First-principles data

| Formula | Space group | Functional | DMC cohesive energy [eV atom⁻¹] |
|---|---|---|---|
| 3R-ZrCl₂ | No. 160 | diffusion Monte Carlo on cohesion (with LDA's fixed nodes) | 4.87 |